{"formula": "saddle point for the gas-phase PtCl₂(CO)₂ + SiH(CH₃)₃ → PtHCl(CO)₂ + SiCl(CH₃)₃ ligand-exchange reaction", "case": "S = 0 pathway", "xc": "ωB97X-D3(BJ)", "Pt-Cl distance (breaking bond) [Å]": 2.71, "Pt-Cl Mayer bond order (breaking bond)": 0.29, "Si-H distance (breaking bond) [Å]": 1.72, "Si-H Mayer bond order (breaking bond)": 0.36, "Pt-H distance (forming bond) [Å]": 1.64, "Pt-H Mayer bond order (forming bond)": 0.54}